Simulation summary

Crystal & Case & Theory & Remark & Result \\
\hline
reactant complex of the gas-phase ligand exchange Si(CH3)3(N(CH3)2) + Zn(C2H5)2 → Si(CH2CH3)(CH3)2(N(CH3)2) + Zn(C2H5)(CH3) & spin singlet & ωB97X-D3(BJ) & - & S − S(separated reactants) at 298 K and 1 bar -193.3 J/(mol K); N–Zn bond length (additional bond between the reactants) 2.29 angstrom; MBO of the extra N–Zn bond between the two reactants 0.19; Hirshfeld charge of the first reactant fragment 0.17 e \\
am-SiO2 with a surface OH concentration of 4.1 per nm² & O atom (in C8H20HfO4; bonded to C and Hf; one of 3 alike) of reacted Hf(OEt)4 (split into C6H15HfO3 (on O) and C2H5O (on Si)), adsorption density 0.34 nm⁻² & HSE06 ΔSCF on r2SCAN+rVV10 geometries & not checked against measurements; one small patch, and a learned potential made the glass; the surface is metastable, as it has a lower form; other products may be lower & core-level O 1s binding-energy shift (relative to O bonded to C and Hf in gaseous Hf(OEt)4) -0.29 eV \\